We ran DFT-r2SCAN on Ti5Co6Al (Immm) and found that its volume is 13 Å³/atom.
When Ag2ZnCoF6 (P2_1/c, monoclinic) is calculated with r2SCAN+U, the nearest neighbours (Zn–F) is 2.03 Å, the nearest neighbours (Co–F) is 2.04 Å and the nearest neighbours (Ag–F) is 2.40 Å.